Simulation summary

GGA-PBEsol predicts that SnSi₅C₆ (space group P3m1) ((0001)-plane biaxial strain: -2.4%) has an energy relative to the unstrained cell of 22.33 meV/atom and a mean in-plane stress, positive in tension of -13.80 GPa.